Simulation summary

* BaMgF4 (barium magnesium fluoride) [Cmc21]: r2SCAN meta-GGA single-crystal elastic constant C44 25.0 GPa, single-crystal elastic constant C55 56.1 GPa, single-crystal elastic constant C66 32.9 GPa
* Zr6In2S (zirconium indium sulfide) [Fm-3m]: r2SCAN meta-GGA single-crystal elastic constant C11 142 GPa, single-crystal elastic constant C12 85.9 GPa, single-crystal elastic constant C44 51.2 GPa
* Ca2Cu5Zn4 [Fmmm]: r2SCAN meta-GGA single-crystal elastic constant C11 117 GPa, single-crystal elastic constant C12 50.9 GPa, single-crystal elastic constant C13 82.4 GPa, single-crystal elastic constant C22 99.7 GPa, single-crystal elastic constant C23 53.5 GPa, single-crystal elastic constant C33 135 GPa
* NbRuIr2 intermetallic [P4/mmm]: r2SCAN meta-GGA single-crystal elastic constant C11 477 GPa, single-crystal elastic constant C12 247 GPa, single-crystal elastic constant C13 241 GPa, single-crystal elastic constant C33 494 GPa, single-crystal elastic constant C44 247 GPa, single-crystal elastic constant C66 255 GPa